| Formula | Symmetry | Functional | Shear modulus [GPa] | Young's modulus [GPa] |
|---|---|---|---|---|
| Ca6Mg2O | Fm-3m | DFT (r2SCAN) | 14 | 37 |
| B1 H4 P1 | Amm2, No. 38 | r2SCAN+rVV10 | 10 | 26 |
| In1 Te4 Tl3 | I-42m, No. 121 | r2SCAN+rVV10 | 15 | 38 |
| Li2ZrBi2 | P-3m1 | DFT (r2SCAN) | 25 | 63 |
| Ca3LaSi8 | P-3m1 | DFT (r2SCAN) | 35 | 90 |
| Na1 Sb1 Se2 | C2/c, No. 15 | DFT (r2SCAN) | 14 | 36 |
| Al9 Ga6 Ho2 Mg3 | R-3m, No. 166 | DFT (r2SCAN) | 43 | 107 |
| Mo1 Tc7 Zr4 | P-3m1, No. 164 | DFT (PBEsol) | 35 | 100 |